Simulation summary

B_i diffusion in orthorhombic RhSi (Pnma) (at the energy maximum along the 3D migration pathway, 4 Rh and 3 Si around B, host Si pushed off regular sites) was studied in DFT-r2SCAN, where its minimum B-Rh distance equals 2.16 Å, its minimum B-Si distance equals 2.18 Å, its B–vacancy distance (vacancy on the nearest ideal Si site) equals 1.01 Å and its B hop length equals 2.64 Å.